mBEEF gives intermetallic Cu5Al4 (I4/mmm) (under uniaxial strain of -3% in the [100] direction) a density of states within about 0.2 eV of the Fermi energy of 0.297 states/eV per atom.
SCAN+rVV10 predicts that intermetallic TaRu (P4/nmm) has a density of states within about 0.2 eV of the Fermi energy of 0.740 states/eV per atom and a mean magnitude of the group velocity on the Fermi surface of 3.763 10⁵ m/s.